PBE+U run on Mn2Ga2O5 (Ima2) finished: unit cell dimension a = 14.00 Å, cell length b = 5.421 Å, lattice parameter c = 5.404 Å
PBEsol run on WMoO6 (Amm2), -1% (001) biaxial strain finished: unit cell dimension a = 7.318 Å, cell length b = 5.432 Å, lattice parameter c = 5.574 Å, density = 5.633 g/cm^3, average distance from each atom to its closest neighbor = 1.783 Å, d_min(Mo–first shell) = 1.733 Å